Simulation summary

Within DFT (LDA), the (11-20) surface of Ti3VAl2N2 (P3m1) (4.4 Å film) is found to have a density of states within about 0.2 eV of the Fermi energy of 0.592 states/eV per atom.

A (10$\bar{1}$0)-oriented surface of BaIrGa$_{2}$ (P6$_{3}$/mmc) (t$_{film}$ = 3.7 Å) was studied in DFT-PBEsol, where its density of states within about 0.2 eV of the Fermi energy equals 0.817 states/eV per atom.

Co$_{6}$Pd$_{3}$PtNi$_{6}$ (Fmm2) was studied in PET-OMat-S (machine-learned potential), where its VRH shear modulus G equals 88.75 GPa, its modulus of elasticity (Hill average) equals 227.8 GPa, its max. Γ phonon freq. (computed cell) equals 263.8 cm⁻¹, its enthalpy of mixing ΔH$_{mix}$ from the Pmmm end members Co$_{3}$Pt$_{2}$Ni$_{3}$ and Co$_{3}$Pd$_{2}$Ni$_{3}$ equals -1.662 meV atom⁻¹, its Poisson's ratio (Voigt–Reuss–Hill average) equals 0.283 and its longitudinal wave speed c$_{L}$ in a polycrystal equals 5.293 km/s.

Within DFT-PBEsol, CrMo$_{2}$CN$_{2}$ (P$\bar{6}$m2) (remark: without LO-TO splitting) is found to have a maximum zone-center phonon frequency (no LO-TO splitting) of 697 cm⁻¹.

Within DFT-r2SCAN, a (110)-oriented surface of TlInF$_{3}$ (C2/m) (t$_{film}$ = 8.4 Å) is found to have a CBM depth below vacuum of 3.06 eV.

A (110)-oriented surface of HgSb$_{2}$ (I4$_{1}$/amd) (t$_{film}$ = 6.2 Å) was studied in DFT-PBEsol (remark: doubtful), where its density of states within about 0.2 eV of the Fermi energy equals 0.693 states/eV per atom.

Within SevenNet-l3i5 (machine-learned potential), a neutral tungsten-on-tantalum antisite defect (site 1 of 2) in TaWMoP$_{3}$ (Pmm2) (48-atom simulation cell, with respect to the elemental phases) is found to have a formation energy E$_{f}$ of 1.09 eV.

A (11$\bar{2}$0)-oriented surface of InGa$_{4}$P$_{2}$Sb$_{3}$ (R3m) (t$_{film}$ = 6.3 Å) was studied in DFT (LDA), where its ionization potential (IP) equals 5.06 eV.

A neutral vacancy on the antimony sublattice (site 2 of 3) in La$_{4}$Ni$_{3}$Sb$_{8}$ (Fmm2) (30-atom simulation cell) was studied in DFT-HSE06, where its density of states within about 0.4 eV of the Fermi energy equals 0.369 states/eV per atom.

Zr5Rh2Pt (Fmmm) was studied in SOGGA11, where its density of states within about 0.4 eV of the Fermi energy equals 1.111 states/eV per atom.

Within DFT-PBEsol, a (110)-oriented surface of MgAgCl$_{3}$ (P2$_{1}$/m) (t$_{film}$ = 13.1 Å) is found to have an average nearest-neighbor distance of 2.433 Å, a distance between the top and bottom atomic planes of the slab of 12.52 Å and a shortest interatomic contact of 2.298 Å.

Within DFT-r2SCAN, the (110) surface of Pd3In2Sb (Cmcm) (12.2 Å film) is found to have a work function Φ of 4.46 eV.